Task: estimate the r²SCAN+rVV10 result for the reaction N-H* + SiHCl3 → N-SiHCl2* + HCl on amorphous Si3N4 with surface densities of 4.3 NH2 and 4.3 NH per nm² (1.16 nm² cell) (remark: its edge-sharing tetrahedra may be unusually reactive; one patch of a glass that a learned potential made; the slab has a lower form).
Answer: r(Si–N) for the bond formed, product structure 1.68 Å

Q: What does r²SCAN+rVV10 give for the reaction N-H* + SiMe3(NMe2) → N-SiMe3* + HNMe2 (first ligand exchange) on GaN (10-10) surface, NH2:Ga = 1:1 and H:N = 1:1 in the top layer, NH2 on Ga and H on N (0.99 nm² cell)?
A: The d_Si-N (new bond, final state) is 1.74 Å.

Q: What does r²SCAN+rVV10 give for the reaction OH* + aniline → NHPh* + H2O on α-cristobalite SiO2(101) with 4.9 single silanols per nm² (1.63 nm² cell)?
A: The r(Si–N) for the bond formed, product structure is 1.72 Å.